Calculated properties

Q: What does scalar-relativistic ωB97M-V give for the Li–Ga pair (neutral atoms, isolated) (lowest-energy state found, with respect to the isolated atoms) (remark: not checked against measurements)?
A: The interatomic potential energy U(r) at r = 0.07 Å is 11314.6 eV, the interatomic potential energy U(r) at r = 0.1 Å is 6625.8 eV, the interatomic potential energy U(r) at r = 0.125 Å is 4621.6 eV, the interatomic potential energy U(r) at r = 0.15 Å is 3366.6 eV, the interatomic potential energy U(r) at r = 0.2 Å is 1924.6 eV and the interatomic potential energy U(r) at r = 0.25 Å is 1181.3 eV.

Task: estimate the scalar-relativistic CCSD(T) result for the Cr–Lu pair (neutral atoms, isolated) (lowest-energy state found, with respect to the isolated atoms) (remark: not checked against measurements; less sure, as one determinant describes the pair poorly).
Answer: interatomic potential energy U(r) at r = 1.4 Å 17.01 eV, interatomic potential energy U(r) at r = 1.6 Å 6.162 eV and interatomic potential energy U(r) at r = 2 Å 0.725 eV